Y3O (R-3c), chlorine atom occupying an oxygen lattice site (Cl_O), 1 in 8 by DFT-LDA → DOS near E_F (about ±0.4 eV) 1.111 states/eV per atom
K2HgCl4 (C2/m), (010) slab, 10.4 Å film by TASK → computed smallest direct gap 3.806 eV
ordered Sn0.4Si0.6 (Cm) by GGA-PBEsol → DOS near E_F (about ±0.4 eV) 0.106 states/eV per atom
Pb4SnSSe4 (I4/m) by GGA-PBEsol → computed bandgap energy 0.0 eV
CuPSe (Pnma), (001) surface, 8.0 Å film by r2SCAN+SOC (remark: doubtful: it includes the strain energy of another functional's geometry) → surface energy σ 1.1 J/m^2
Ti2PtNiGe2 (Pm), neutral Ge vacancy (site 4 of 8), 48-atom cell, from the pure elements by HSE (remark: doubtful: it includes the strain energy of another functional's geometry) → formation energy 4.4 eV
ZrFe6Ge6 (P6/mmm), (10-11) slab, 7.6 Å film by GGA-PBEsol (remark: not the ground state) → surface energy σ 1.7 J/m^2
2H-TaSe2 (P63/mmc), La substituting for Ta, 1 in 8 by r²SCAN (remark: doubtful: it includes the strain energy of another functional's geometry) → substitutional energy -0.1 eV
HfPdCu (P4/nmm), neutral hydrogen at an interstitial site (H_i), 24-atom cell by r2SCAN+D3(BJ)-ATM → DOS near E_F (about ±0.4 eV) 0.278 states/eV per atom
LaPt2Zn4 (P42/mnm) by r²SCAN → formation energy per atom -0.7 eV per atom
α-tin monosulfide, bromine atom occupying a sulfur lattice site (Br_S), 1 in 16 by GGA-PBEsol (remark: doubtful: it relaxed to a cell whose proportions differ from the given one's by over 8%) → substitutional energy 0.2 eV
CrRuIrGa (F-43m), (110) surface, 8.4 Å film by r²SCAN (remark: not the ground state; doubtful) → work function Φ 4.6 eV
Zr3Se2 (I4/mmm), C substituting for Se, 3.85% C by r2SCAN+SOC → DOS near E_F (about ±0.4 eV) 0.463 states/eV per atom
manganese diboride (P6/mmm), neutral boron monovacancy (V_B), 24-atom cell, Mn-rich by PET-OMat-S (machine-learned potential) → formation energy 0.0 eV
Ge6Si5C (Pm), Bi substituting for Ge (site 2 of 6), 1 in 12 by DFT-LDA (remark: doubtful: it includes the strain energy of another functional's geometry) → substitutional energy 1.6 eV
LaPtPdIn (R3m), (11-20) surface, 9.2 Å film by r²SCAN → average nearest-neighbor distance 2.786 Å, geometric slab thickness excluding atomic radii 7.183 Å, minimum atomic pair distance r_min 2.679 Å